Calculated properties

formula; symmetry; system; method; remark; result; experiment
In2SnTe; I-42d, #122; -; DFT-r2SCAN; -; energy of the cheapest swap of two unlike atoms 0.48 eV; -
ordered Cd0.2Zn0.8O; I-4m2, #119; -; HSE06+D3; -; theoretical band gap 1.93 eV; -
Co5Ru11; P4/mmm, #123; -; DFT-r2SCAN; -; "shear modulus 70 GPa; Young's modulus 191 GPa"; -
Y11Al20MoO48; F222, #22; -; r²SCAN0; -; theoretical band gap 3.77 eV; -
Ca3GaN3; P63/m, #176; -; r²SCAN+rVV10; -; "density 3.47 g/cm³; energy above competing phases -5 meV/atom; cohesive energy 4.45 eV/atom"; -
(001) Ag2HgSiSe3S surface; Cm, #8; -; DFT-r2SCAN; -; surface energy 0.26 J/m2; -
(100) ordered BeSn0.5Si0.5P2 surface; I-4, #82; -; learned potential, on a structure that it relaxed and DFT didn't; -; "adsorption energy of O by a learned potential, on a structure that it relaxed and DFT didn't -1.58 eV; adsorption energy of S by a learned potential, on a structure that it relaxed and DFT didn't -1.86 eV; adsorption energy of O less that of S by a learned potential, on a structure that it relaxed and DFT didn't 0.284 eV"; -
TaAl15C8; P3m1, #156; -; r²SCANh; -; theoretical band gap 0.00 eV; -
Ba3Ti2O7; I4/mmm, #139; -; DFT-HSE06; or more; electron mass in HSE06, in the heaviest direction 50 mₑ; -
GaAlSb2; P-4m2; (001) surface; DFT-r2SCAN; -; surface energy 0.72 J/m2; -
AuCd7Sb16; I222, #23; -; r²SCAN+rVV10; -; volume 30.9 Å³/atom; -
half-Heusler MnIrSb; F-43m; -; DFT-r2SCAN; the magnetic order is undecided; "largest atomic moment 3.81 μB; magnetisation 0.70 T; size of the spin polarisation at Fermi level 17 %; lead of parallel spins over the best other order 0.0 meV per magnetic atom"; saturation moment per atom 1.27 μB (C1_b half-Heusler)
La7Ir3; P63mc, #186; -; DFT-r2SCAN; -; volume 29.6 Å³/atom; -
UCo3Si2; C2/m, #12; -; r²SCAN+rVV10; -; "density 9.72 g/cm³; energy above competing phases 56 meV/atom; cohesive energy 5.55 eV/atom; states at Fermi level 0.51 per eV per atom"; -
calcite-type VBO3; -; -; r²SCAN+U+rVV10; -; "shear modulus 98 GPa; Young's modulus 254 GPa"; -
Hf6CO2; P-31m, #162; -; DFT-r2SCAN; -; volume 15.6 Å³/atom; -
Ni6ZnSb; P-6m2; -; DFT-r2SCAN; the magnetic order is undecided; magnetic moment 0.00 μB/atom; -
GaAsO4; C2221, #20; -; DFT-r2SCAN; -; theoretical band gap 4.07 eV; -
(231) Ta4Ir surface; I4/m, #87; -; DFT-r2SCAN; -; surface energy 2.96 J/m2; -
La6Ir3Cd; P21/m, #11; -; r²SCAN+rVV10; -; formation energy -0.60 eV/atom; -
Li2Ag5Cd5; C2/m, #12; -; r²SCAN+rVV10; -; formation energy -0.13 eV/atom; -
Sc16Ge15NbO56; R-3m; -; DFT-r2SCAN; -; volume 10.2 Å³/atom; -
columbite-type MgV2O6; Pbcn; -; the study of doping limits (r²SCAN, against HSE06's band edges); -; "n-type doping limit below the conduction-band bottom 0.525 eV; p-type doping limit above the valence-band top 1.86 eV"; -
(0001) LiHg3 surface; P63/mmc, #194; -; DFT-r2SCAN; -; surface energy 0.42 J/m2; -